DFT results

The W–La complex (WHf–LaZr) in HfZrO4 (space group No. 7) (polar orthorhombic phase, Hf and Zr in alternate (001) planes, charge -3, spin 1, about C1 symmetry, nucleus: W with 6 O at 2.07 to 2.29 Å and 1 Zr at 2.85 Å, part of the defect and with the most spin) was studied in DD-PBE0 on HSE06 geometries (remark: transition-metal guests' couplings missed their lab check; much of the isotropic part may be the PAW potential's error; the PAW potential made test molecules' isotropic parts too large; the orbital term is left out, and may be large; the isotropic part lacks core polarization), where its A_iso(¹⁸³W) equals -161 MHz.